PBEsol gives the (10-10) manganese bismuthide surface in P6<sub>3</sub>/mmc (14.6 Å thick) (remark: doubtful) a spin polarisation near the Fermi level of -1.56 %.